{"compound": "trigonal SnPbK2As2", "space_group": "P3m1", "method": "DFT (PBEsol)", "E_form [eV/atom]": -0.35}
{"compound": "tetragonal Au4MgSr2Ge3", "space_group": "P-4m2", "system": "neutral O_i center, 30-atom cell, from the pure elements", "method": "hybrid DFT (HSE06)", "remark": "doubtful: it includes the strain energy of another functional's geometry", "formation energy E_f [eV]": -2.48}
{"compound": "tetragonal GaHg2CuSe4", "space_group": "I-4", "system": "Sn_Ga center, 1 in 5", "method": "r2SCAN+rVV10", "substitution energy [eV]": 1.41}
{"compound": "MnCu3Al6", "space_group": "P3m1", "system": "(11-20) surface, 8.2 Å film", "method": "DFT (PBEsol)", "net magnetization [Bohr magnetons per atom]": 0.24}
{"compound": "monoclinic TiZr2HfS8", "space_group": "Cm", "system": "neutral Hf_Zr center (site 2 of 2), 24-atom cell", "method": "r2SCAN+D3(BJ)", "average outward movement of the atoms coordinating the defect site [Å]": -0.018, "maximum host-atom displacement [Å]": 0.020}
{"compound": "HgTl", "system": "(110) film, about 11 Å thick", "method": "DFT (PBEsol)", "a [Å]": 3.748, "lattice constant b [Å]": 5.300, "mean nearest-neighbor separation [Å]": 3.201, "geometric thickness (center to center of the outermost atoms) [Å]": 8.013}
{"compound": "orthorhombic Hg2CdS3(100) surface", "space_group": "Cmc21", "system": "18.6 Å film", "method": "rSCAN", "ionization potential (IP) [eV]": 5.39}
{"compound": "Au2Zr", "system": "thin film exposing the (110) face, about 10 Å thick", "method": "DFT (PBEsol)", "work function Φ [eV]": 4.44}